GFN1-xTB (tight binding) predicts that monoclinic PbSi₅N₈ in Pm, no. 6 has a volume of 12.3 Å³ per atom.
DFT-r2SCAN gives tetragonal PbTi₂SnO₆ (lead titanium tin oxide) in P4/mmm, no. 123 (at 4.5 GPa) a volume of 11.8 Å³ per atom.
DFT-r2SCAN predicts that rhombohedral Mg-Zr compound MgZr in R3̄m, no. 166 has a volume of 22.4 Å³ per atom.
MACE-MPA-0 (machine-learned potential) gives KIn2CSb in P4mm a volume of 29.3 Å³ per atom.
DFT-PBEsol gives rhombohedral FeMnSSe in R3m, no. 160 a volume of 14.4 Å³ per atom.
DFT-PBEsol gives rhombohedral La₂ScFeO₆ (lanthanum scandium iron oxide) in R3̄, no. 148 (remark: doubtful) a volume of 11.8 Å³ per atom.
DFT-PBE predicts that orthorhombic HfGeSi₂O₈ in Pmmm, no. 47 (+1.2% uniaxial strain along [100]) has a volume of 9.8 Å³ per atom.
DFT-PBEsol predicts that monoclinic MgVAsO₆ in Cm, no. 8 (-0.75% uniaxial strain along [001]) has a volume of 12.4 Å³ per atom.